ωB97M-V//ωB97X-D3(BJ) gives the gas-phase dissociation Ti(allyl)Cl3⁺ (rearranged) → Ti(allyl)Cl2⁺ + Cl (remark: not checked against measurements) an energy change on dissociation at 0 K of 2.57 eV.
r²SCAN gives a C vacancy (V_C) near the interface of SiO$_{2}$ with the polar basal faces of 4H-SiC (C-terminated (000-1) 4H-SiC/SiO$_{2}$ interface 2, site 0.6 Å from it on the 4H-SiC side, bonded to 4 Si) (remark: one site in one model; shallow levels aren't counted; the defect moves or rebonds away from this site) a stable charge state at the VBM of 4H-SiC of 2 e and a lowest-formation-energy charge state at the 4H-SiC conduction band minimum of -1 e.
r2SCAN on r2SCAN+rVV10 geometries predicts that reacted BCl3 (split into BCl2 (on N) and Cl (on Ga)) on clean GaN(10-10) (surface coverage 1.01 nm⁻²) (remark: other products may be lower) has an adsorbate-induced vacuum level shift relative to the adsorbate-free surface of 0.37 eV.
r2SCAN+rVV10 predicts that SiMe3(NMe2) adsorbed on Ge(100)-(2×1), with one Cl on each dimer atom (adsorbed without dissociation, 0.78/nm²) has a net Bader charge of the adsorbate of 0.09 e and a vacuum-level change caused by the adsorbate of -0.38 eV.
r2SCAN+rVV10 gives the reaction 1/2 S2(g) → S(surface) on S adsorbed on clean Cu(110), coverage 16.7 nm⁻² (periodic surface cell, 0.72 nm² in area) (remark: this method missed its lab check; a rebuilt layer, which a real surface needn't reach) a ΔE$_{r}$ averaged over coverage from 0 to this value of -1.74 eV and a mean reaction energy between 11.2 nm⁻² and this coverage of -1.29 eV.
HSE06 ΔSCF on r2SCAN geometries gives an O atom (neighbours Ga at 1.87 Å (which has 4 O), Ga at 1.88 Å (4 O), Zn at 1.91 Å (4 O)) in reduced-density amorphous InGaZnO$_{4}$ (ρ = 4.75 g cm⁻³) (quenched sample no. 5, free of defects) (remark: not checked against measurements; a learned potential made the glass) an O 1s chemical shift in binding energy, referenced to the average of all O sites in the defect-free film of 0.85 eV.
RPBE on r2SCAN geometries gives dissolved Al in NiSi (Pnma) (rich limits set by the pure elements or spontaneous vacancies, ignoring other compounds) (remark: the same calculation in r2SCAN missed its lab check; this route is in doubt) a Ni-rich equilibrium activation enthalpy of diffusion via V_Si, with its most stable site as the zero of energy of 1.95 eV and an equilibrium E$_{a}$ for Si-vacancy-assisted diffusion from the ground-state site, Si-rich of 2.88 eV.
ωB97M-V//r2SCAN+rVV10 predicts that a full inhibitor layer of 1,2-ethanedithiol (bound by ethanedithiol + OH* → C2H5S2* + H2O) on a-Al$_{2}$O$_{3}$ slab with 7.2 surface OH per nm² (1.11 nm² slab cell, inhibitor loading 2.7 molecules/nm²) (remark: r2SCAN+rVV10 missed its lab check on layers' densities and losses; one patch of a glass that a learned potential made; the full layer is unfavourable at 200 °C and 100 Pa; the slab has a lower form) has a total reaction energy of the layer divided by its number of molecules of -0.16 eV and a ΔE$_{rxn}$ for re-adsorbing the most weakly bound molecule of 0.14 eV.
RPBE at r2SCAN's lattice gives the (C$_{\mathrm{O}}$ + H$_{\mathrm{i}}$) complex in ferroelectric orthorhombic HfO$_{2}$ (charge -1, at a 4-fold site of O, C1 symmetry, local vibrational mode: the highest of 3, mainly a stretch of C-H) a harmonic vibrational frequency of 2903 cm⁻¹.
r²SCAN predicts that substitutional Cl on Si sites at the (131) twin boundary of C54-TiSi$_{2}$ (one solute per 0.73 nm² of boundary, lattice parameters ordered a < b < c) (remark: not checked against measurements) has a segregation energy at the most stable site, relative to a substitutional site in bulk TiSi$_{2}$ (negative = favorable segregation) of -0.36 eV.
PBE0-D3(BJ)//ωB97X-D3(BJ) gives the gas-phase reaction HfCp2Cl2 + SiF(OH)(OSiH3)2 → Hf(OSiF(OSiH3)2)Cp2Cl + HCl (second reactant: a molecular model of a silanol beside a fluoride; surface modeled: silica) (remark: not checked against measurements; the saddle lies below the separated products) a Δ‡H at 298 K (singlet PES, referenced to separated reactants) of -4.8 kJ/mol.
r²SCAN gives a vacancy of W in 2H-WSe2 (P63/mmc) (2H polytype, at the measured lattice, charge 0, atom: Se with 2 W at 2.45 to 2.55 Å, 2.5 Å from the defect) (remark: the ground state's spin is unsure) a Se Bader charge q (ground state) of -0.48 e and a Bader charge difference Δq of Se (defective minus pristine crystal) of 0.06 e.
r²SCAN predicts that C on N's site next to C on Si's site in beta-Si3N4 (P63/m) (charge +2, C1 but nearly Cs symmetry, local vibrational mode: the highest of 3, shared by the defect's C and C) has a change in harmonic wavenumber when both of the defect's carbon-12 atoms are replaced by carbon-13 of -42.8 cm⁻¹.
DD-RSH-CAM gives a substitutional vanadium impurity at the gallium site in beta-Ga$_{2}$O$_{3}$ (C2/m) (Wyckoff letter i, multiplicity 4, bonded to 6 O, mean bond length 2.00 Å) (remark: this method missed its lab check) a most positive thermodynamically stable charge state of 2 e.
harmonic transition-state theory on optB88-vdW//rev-vdW-DF2 gives dissociation of adsorbed Co(CH$_{3}$C(O)CHC(CH$_{2}$)O) into Co* and CH$_{3}$C(O)CHC(CH$_{2}$)O* on Co(0001) (remark: the same calculation in rev-vdW-DF2 missed its lab check on barriers) a log₁₀ of the forward rate constant k$_{f}$ (s⁻¹) at 200 °C of 5.5, a log₁₀ of the forward rate constant k$_{f}$ (s⁻¹) at 300 °C of 6.7, a log₁₀ of the forward rate constant k$_{f}$ (s⁻¹) at 400 °C of 7.5 and a log10 of the backward rate constant in site⁻¹ s⁻¹ at 300 °C and unit coverages of 9.9.
TASK on r2SCAN+rVV10 geometries gives a shorted capacitor of wurtzite Al0.75Sc0.25N (0001) between N-ended ZrN(111) electrodes (8 cation planes thick, ordered alloy with zigzag chains of the rarer cation, rock-salt ZrN strained to fit the film, single domain) (remark: the same calculation in r2SCAN+rVV10 missed its lab check; an electrode reconstructed; an interface reacted; includes any change in the interface's bonding) an n-type Schottky barrier for P away from the electrode relative to P toward it of 0.60 eV.